Calculated properties

TlCuZrTe3 (thallium copper zirconium telluride) (space group Cmcm); r²SCAN; average volume per atom: 28.9 Å3/atom